{"formula": "4H-silicon carbide", "sg": "No. 186", "case": "(V_Si–Ge_Si) defect complex", "xc": "HSE06", "remark": "Ge_Si–v_Si(0) can rearrange into a lower defect; Ge_Si–v_Si can rearrange into a lower defect; v_Si can rearrange into a lower defect", "Eb for Fermi energy at the valence band edge (energy cost of separating the pair) [eV]": -0.03, "Eb for neutral defects (energy cost of separating the pair) [eV]": -0.03}
{"formula": "AgScSe2", "sg": "No. 164", "case": "V_Ag, optimal growth conditions for forming the defect", "xc": "r2SCAN with HSE06 band edges", "formation energy with the Fermi level at midgap [eV]": -0.38}